1. TiNb3Ga2C2 (space group P3m1): r2SCAN meta-GGA electrons per atom (filled shells, Ti 3d) 2.8, band centre from the Fermi level (filled shells, Ti 3d) -2.67 eV, electrons per atom (filled shells, Nb 4d) 4.1, band centre from the Fermi level (filled shells, Nb 4d) -3.25 eV, electrons per atom (filled shells, Ga 4s) 1.1, band centre from the Fermi level (filled shells, Ga 4s) -6.39 eV
2. LiMnInF6 (space group P42nm): r2SCAN+U electrons per atom (filled shells, Mn 3d) 5.1, band centre from the valence band top (filled shells, Mn 3d) -1.70 eV, electrons per atom (filled shells, In 5s) 0.4, band centre from the valence band top (filled shells, In 5s) -6.87 eV, electrons per atom (filled shells, In 5p) 0.5, band centre from the valence band top (filled shells, In 5p) -5.29 eV
3. Hf2TaRu5Si2 (space group P4/mbm): r2SCAN meta-GGA electrons per atom (filled shells, Hf 5d) 2.8, band centre from the Fermi level (filled shells, Hf 5d) -3.12 eV, electrons per atom (filled shells, Ta 5d) 3.7, band centre from the Fermi level (filled shells, Ta 5d) -3.38 eV, electrons per atom (filled shells, Ru 4d) 7.4, band centre from the Fermi level (filled shells, Ru 4d) -3.19 eV
4. VRu2Ir (space group Ama2): r2SCAN meta-GGA electrons per atom (filled shells, V 3d) 3.8, band centre from the Fermi level (filled shells, V 3d) -2.09 eV, electrons per atom (filled shells, Ru 4d) 7.2, band centre from the Fermi level (filled shells, Ru 4d) -2.90 eV, electrons per atom (filled shells, Ir 5d) 7.8, band centre from the Fermi level (filled shells, Ir 5d) -3.64 eV
5. Ag2GeF6 (space group P21/c): r2SCAN meta-GGA electrons per atom (filled shells, F 2p) 5.6, band centre from the valence band top (filled shells, F 2p) -4.03 eV
6. PuCuIn5 (space group P4/mmm): r2SCAN meta-GGA electrons per atom (filled shells, In 5s) 1.1, band centre from the Fermi level (filled shells, In 5s) -5.64 eV, electrons per atom (filled shells, In 5p) 1.9, band centre from the Fermi level (filled shells, In 5p) -3.26 eV
7. Ba2IrNSe (space group P4/mmm): r2SCAN+rVV10 electrons per atom (filled shells, Se 4p) 5.3, band centre from the Fermi level (filled shells, Se 4p) -2.05 eV
8. Sr2AgHfS5 (space group Cmc21): r2SCAN meta-GGA electrons per atom (filled shells, Ag 4d) 9.6, band centre from the Fermi level (filled shells, Ag 4d) -3.90 eV, electrons per atom (filled shells, Hf 5d) 2.5, electrons per atom (filled shells, S 3p) 5.0, band centre from the Fermi level (filled shells, S 3p) -2.32 eV
9. Ac2IF5 (space group Immm): r2SCAN meta-GGA electrons per atom (filled shells, F 2p) 5.4, band centre from the valence band top (filled shells, F 2p) -3.77 eV
10. SrZn2Ge2 (space group I4/mmm): r2SCAN meta-GGA electrons per atom (filled shells, Zn 3d) 10, band centre from the Fermi level (filled shells, Zn 3d) -8.01 eV, electrons per atom (filled shells, Ge 4s) 1.6, band centre from the Fermi level (filled shells, Ge 4s) -9.18 eV, electrons per atom (filled shells, Ge 4p) 3.8, band centre from the Fermi level (filled shells, Ge 4p) -3.32 eV
11. AgHg2RhF8 (space group P2/m): r2SCAN+rVV10 electrons per atom (filled shells, F 2p) 5.6, band centre from the valence band top (filled shells, F 2p) -4.57 eV
12. SrRh2InSn (space group P4/nmm): r2SCAN meta-GGA electrons per atom (filled shells, Rh 4d) 8.6, band centre from the Fermi level (filled shells, Rh 4d) -2.24 eV, electrons per atom (filled shells, In 5s) 1.2, band centre from the Fermi level (filled shells, In 5s) -5.87 eV, electrons per atom (filled shells, In 5p) 2.1, band centre from the Fermi level (filled shells, In 5p) -2.99 eV
13. CuZnGa3 (space group C2/m): r2SCAN meta-GGA electrons per atom (filled shells, Ga 4p) 2.2, band centre from the Fermi level (filled shells, Ga 4p) -3.96 eV
14. Li3Sc2VO6 (space group P-1): r2SCAN+U electrons per atom (filled shells, Sc 3d) 1.3, band centre from the valence band top (filled shells, Sc 3d) -4.32 eV, electrons per atom (filled shells, V 3d) 3.2, band centre from the valence band top (filled shells, V 3d) -2.29 eV, electrons per atom (filled shells, O 2p) 5.1, band centre from the valence band top (filled shells, O 2p) -3.84 eV
15. Ta2PdSe2S4 (space group C2/m): r2SCAN+rVV10 electrons per atom (filled shells, Pd 4d) 8.9, band centre from the Fermi level (filled shells, Pd 4d) -3.35 eV, electrons per atom (filled shells, Ta 5d) 3.6, electrons per atom (filled shells, Se 4p) 4.3, band centre from the Fermi level (filled shells, Se 4p) -3.24 eV, electrons per atom (filled shells, S 3p) 4.4
16. Zr3NiRhPtAl3 (space group P-6): r2SCAN meta-GGA electrons per atom (filled shells, Pt 5d) 8.8, band centre from the Fermi level (filled shells, Pt 5d) -4.07 eV, electrons per atom (filled shells, Al 3p) 2.4, band centre from the Fermi level (filled shells, Al 3p) -2.96 eV
17. TlCd2PaO6 (space group R3): r2SCAN meta-GGA electrons per atom (filled shells, Tl 6s) 0.8, band centre from the valence band top (filled shells, Tl 6s) -5.26 eV, electrons per atom (filled shells, Tl 6p) 0.7, band centre from the valence band top (filled shells, Tl 6p) -3.04 eV, electrons per atom (filled shells, Cd 4d) 9.9, band centre from the valence band top (filled shells, Cd 4d) -6.51 eV
18. Sc2HfRh3Si3 (space group Amm2): r2SCAN meta-GGA electrons per atom (filled shells, Sc 3d) 1.9, band centre from the Fermi level (filled shells, Sc 3d) -2.39 eV, electrons per atom (filled shells, Hf 5d) 3.0, band centre from the Fermi level (filled shells, Hf 5d) -2.88 eV, electrons per atom (filled shells, Rh 4d) 8.3, band centre from the Fermi level (filled shells, Rh 4d) -3.17 eV
19. Pt3In2Si (space group Cmcm): r2SCAN meta-GGA electrons per atom (filled shells, Pt 5d) 9.0, band centre from the Fermi level (filled shells, Pt 5d) -3.91 eV, electrons per atom (filled shells, In 5s) 1.2, band centre from the Fermi level (filled shells, In 5s) -5.95 eV, electrons per atom (filled shells, In 5p) 1.9, band centre from the Fermi level (filled shells, In 5p) -4.04 eV
20. Mg14CrCu (space group P-6m2): r2SCAN meta-GGA electrons per atom (filled shells, Cr 3d) 5.2, band centre from the Fermi level (filled shells, Cr 3d) -1.97 eV, electrons per atom (filled shells, Cu 3d) 9.9, band centre from the Fermi level (filled shells, Cu 3d) -2.84 eV
21. BaAuZn (space group C2/m): r2SCAN meta-GGA electrons per atom (filled shells, Ba 5p) 6.0, band centre from the Fermi level (filled shells, Ba 5p) -14.08 eV, electrons per atom (filled shells, Au 5d) 9.8, band centre from the Fermi level (filled shells, Au 5d) -4.72 eV, electrons per atom (filled shells, Zn 3d) 10, band centre from the Fermi level (filled shells, Zn 3d) -7.44 eV
22. ThNiPH (space group P4/nmm): r2SCAN meta-GGA electrons per atom (filled shells, Th 6d) 2.7, band centre from the Fermi level (filled shells, Th 6d) -4.09 eV, electrons per atom (filled shells, Th 5f) 0.6, band centre from the Fermi level (filled shells, Th 5f) -2.71 eV, electrons per atom (filled shells, Ni 3d) 8.9, band centre from the Fermi level (filled shells, Ni 3d) -2.45 eV
23. Tl3Ce2YS6 (space group C2/m): r2SCAN+rVV10 electrons per atom (filled shells, Tl 6s) 1.9, band centre from the valence band top (filled shells, Tl 6s) -5.35 eV, electrons per atom (filled shells, Tl 6p) 0.9, electrons per atom (filled shells, Ce 5d) 1.7, electrons per atom (filled shells, Ce 4f) 1.2, band centre from the valence band top (filled shells, Ce 4f) -0.34 eV
24. FeNiRhIr (space group Pmm2): r2SCAN meta-GGA electrons per atom (filled shells, Fe 3d) 6.5, band centre from the Fermi level (filled shells, Fe 3d) -3.58 eV, electrons per atom (filled shells, Ni 3d) 8.7, band centre from the Fermi level (filled shells, Ni 3d) -2.24 eV, electrons per atom (filled shells, Rh 4d) 8.3, band centre from the Fermi level (filled shells, Rh 4d) -2.87 eV
25. Ca20Ge9Si3O44 (space group P1): r2SCAN meta-GGA electrons per atom (filled shells, O 2p) 5.2, band centre from the valence band top (filled shells, O 2p) -1.90 eV
26. V12PtSi3 (space group Pmmm): r2SCAN meta-GGA electrons per atom (filled shells, V 3d) 4.0, band centre from the Fermi level (filled shells, V 3d) -1.64 eV, electrons per atom (filled shells, Pt 5d) 8.7, band centre from the Fermi level (filled shells, Pt 5d) -5.08 eV, electrons per atom (filled shells, Si 3p) 3.2, band centre from the Fermi level (filled shells, Si 3p) -3.62 eV
27. Tl2Pb2Se3 (space group C2/m): r2SCAN+rVV10 electrons per atom (filled shells, Se 4p) 4.5, band centre from the valence band top (filled shells, Se 4p) -2.37 eV
28. BaSnF4 (space group Cmcm): r2SCAN meta-GGA electrons per atom (filled shells, Ba 5p) 5.9, band centre from the valence band top (filled shells, Ba 5p) -10.17 eV, electrons per atom (filled shells, Sn 5s) 1.7, band centre from the valence band top (filled shells, Sn 5s) -3.05 eV, electrons per atom (filled shells, Sn 5p) 0.9, band centre from the valence band top (filled shells, Sn 5p) -2.83 eV
29. ZrRuRhIn (space group F-43m): r2SCAN meta-GGA electrons per atom (filled shells, Zr 4d) 2.8, band centre from the Fermi level (filled shells, Zr 4d) -3.00 eV, electrons per atom (filled shells, Ru 4d) 7.5, band centre from the Fermi level (filled shells, Ru 4d) -2.28 eV, electrons per atom (filled shells, Rh 4d) 8.3, band centre from the Fermi level (filled shells, Rh 4d) -3.04 eV
30. VMoB4 (space group Immm): r2SCAN meta-GGA electrons per atom (filled shells, V 3d) 3.9, band centre from the Fermi level (filled shells, V 3d) -3.29 eV, electrons per atom (filled shells, Mo 4d) 5.1, band centre from the Fermi level (filled shells, Mo 4d) -4.60 eV, electrons per atom (filled shells, B 2p) 2.5, band centre from the Fermi level (filled shells, B 2p) -6.58 eV
31. In8SnBi2 (space group Immm): r2SCAN meta-GGA electrons per atom (filled shells, In 5s) 1.4, band centre from the Fermi level (filled shells, In 5s) -4.64 eV, electrons per atom (filled shells, In 5p) 1.7, electrons per atom (filled shells, Sn 5s) 1.5, band centre from the Fermi level (filled shells, Sn 5s) -6.60 eV, electrons per atom (filled shells, Sn 5p) 2.3
32. LuBiV2O8 (space group I-4m2): r2SCAN meta-GGA electrons per atom (filled shells, Lu 5d) 1.1, band centre from the valence band top (filled shells, Lu 5d) -3.15 eV, electrons per atom (filled shells, Lu 4f) 14, band centre from the valence band top (filled shells, Lu 4f) -2.33 eV, electrons per atom (filled shells, Bi 6s) 1.8, band centre from the valence band top (filled shells, Bi 6s) -7.34 eV